Within rev-vdW-DF2, TaMoSe₄ [P6̄m2] (with -0.75% equibiaxial strain applied parallel to (0001)) is found to have a DOS within ~0.4 eV of E_F of 0.370 states/eV per atom.
Within PBE+D3(BJ), SnGe₂Si₂ [R3m] is found to have a DOS within ~0.4 eV of E_F of 0.070 states/eV per atom.
Within PBEsol, P at the N position (site 2 of 2) in Ti₂NbCN₂ [Imm2] (doped with 25% phosphorus) is found to have a DOS within ~0.4 eV of E_F of 0.381 states/eV per atom.
MoP [P63/mmc] was studied in PBEsol, where its DOS within ~0.4 eV of E_F equals 0.416 states/eV per atom.
Hf₄AgZnGa₆ [C2/m] was studied in PBEsol, where its DOS within ~0.4 eV of E_F equals 0.494 states/eV per atom.
Within r²SCAN, P at the Ge position in Si₂CGe [R3m] (doped with 25% phosphorus) is found to have a DOS within ~0.4 eV of E_F of 0.182 states/eV per atom.
Within PBE, neutral antisite Sr on the Ba sublattice (next to 8 Ba) in Ba₃Sr [Fm3̄m] (32 atoms per supercell) is found to have a DOS within ~0.4 eV of E_F of 1.120 states/eV per atom.
Within PBEsol, a neutral missing Se atom in CdI2-type PtSe₂ (27 atoms per supercell) is found to have a DOS within ~0.4 eV of E_F of 0.336 states/eV per atom.
Cs substituting for Ba in Ba2Ag2PBi [P-6m2] (12.5% Cs) was studied in PBE+D4, where its DOS within ~0.4 eV of E_F equals 0.105 states/eV per atom.
Li at the Ni position (next to 4 Mn and 8 Ni) in MnFePtNi₅ [P4/mmm] (doped with 5% lithium) was studied in PBEsol, where its DOS within ~0.4 eV of E_F equals 0.893 states/eV per atom, its spin polarization near E_F equals -18.81 %, its total spin moment per cell equals 37.64 Bohr magnetons and its largest on-site spin moment equals 3.295 Bohr magnetons.
Mo at the Ti position in TiNbC₂ [R3̄m] (1 out of 7) was studied in WC, where its DOS within ~0.4 eV of E_F equals 0.339 states/eV per atom.
Within GFN1-xTB (tight binding), neutral antisite Ga on the Nb sublattice in lacunar spinel GaNb₄Se₈ (26 atoms per supercell) is found to have a DOS within ~0.4 eV of E_F of 0.809 states/eV per atom.
Ta₂NbV₃N₆ [P6̄] was studied in LAK, where its DOS within ~0.4 eV of E_F equals 0.180 states/eV per atom.
CoCu₃Al₂ [R3̄m] was studied in PBE, where its DOS within ~0.4 eV of E_F equals 0.740 states/eV per atom, its spin polarization near E_F equals -33.82 % and its largest on-site spin moment equals 0.958 Bohr magnetons.
Within revPBE, ZrTi₂N₃ [P3̄m1] is found to have a DOS within ~0.4 eV of E_F of 0.378 states/eV per atom.
Within LDA, a neutral missing Se atom in MoVS₃Se [P3m1] (24 atoms per supercell) is found to have a DOS within ~0.4 eV of E_F of 0.492 states/eV per atom, a total spin moment per cell of 0.000 Bohr magnetons and a largest on-site spin moment of 0.000 Bohr magnetons.
Within PBE, As at the C position (next to 3 Mo and 1 Si) in MoSiC₂ [P6₃mc] (1 out of 16) (remark: doubtful: the average over energy may be far from the value at the Fermi level itself, and can even change the other way) is found to have a DOS within ~0.4 eV of E_F of 0.441 states/eV per atom.
A neutral missing N atom (site 1 of 2) in In₅AlN₂Sb₄ [Pm] (24 atoms per supercell) was studied in r²SCAN, where its DOS within ~0.4 eV of E_F equals 0.224 states/eV per atom.
Within rSCAN, a neutral Cr vacancy in TiCrN2 [P4/mmm] (32-atom cell) is found to have a DOS within ~0.4 eV of E_F of 0.220 states/eV per atom, a spin polarization near E_F of -21.17 %, a total spin moment per cell of 18.78 Bohr magnetons and a largest on-site spin moment of 2.661 Bohr magnetons.
1T-NbSe2 [P-3m1] was studied in PBE+D3(BJ), where its DOS within ~0.4 eV of E_F equals 0.517 states/eV per atom.
Within AM05, W₂NiCuAl₄ [P4/mmm] is found to have a DOS within ~0.4 eV of E_F of 0.762 states/eV per atom.
Within LAK, Mg substituting for Si (site 2 of 4) in CSi7 [P-4m2] (1 in 28) (remark: doubtful) is found to have a DOS within ~0.4 eV of E_F of 0.090 states/eV per atom.
Within revPBE, Si4GeC3 [P-43m] (remark: doubtful) is found to have a DOS within ~0.4 eV of E_F of 0.093 states/eV per atom.
Bi₂Se [P3̄m1] was studied in PBEsol (remark: doubtful), where its DOS within ~0.4 eV of E_F equals 0.514 states/eV per atom.
Neutral antisite S on the Se sublattice (next to 3 W) in NbW₃S₅Se₃ [Cm] (24 atoms per supercell) was studied in rev-vdW-DF2 (remark: doubtful), where its DOS within ~0.4 eV of E_F equals 0.256 states/eV per atom.
Within revPBE+D3(BJ), In at the Cd position (next to 6 Se) in Cd₃SSe₂ [P3̄m1] (1 out of 12) is found to have a DOS within ~0.4 eV of E_F of 0.073 states/eV per atom.
N at the C position in Si₃C₂Ge [I4̄m2] (doped with 25% nitrogen) was studied in PBEsol, where its DOS within ~0.4 eV of E_F equals 0.189 states/eV per atom.
As substituting for S in a sheet of PtSSe (25% As) was studied in r²SCAN, where its DOS within ~0.4 eV of E_F equals 0.408 states/eV per atom.
Within PBEsol, a neutral missing In atom (site 1 of 3) in In₇Bi [P6̄m2] (24 atoms per supercell) is found to have a DOS within ~0.4 eV of E_F of 0.532 states/eV per atom.
Ta₂Nb₄CN₂ [C2] was studied in PBEsol, where its DOS within ~0.4 eV of E_F equals 0.361 states/eV per atom.
C at the B position in AlB2-type NbB₂ (biaxial ε_∥ = +1.2% on (0001), 25% C) was studied in LDA, where its DOS within ~0.4 eV of E_F equals 0.402 states/eV per atom.
Neutral antisite Pd on the Ge sublattice in Ca₂Pd₃Ge [R3̄m] (24 atoms per supercell) was studied in r²SCAN, where its DOS within ~0.4 eV of E_F equals 0.336 states/eV per atom.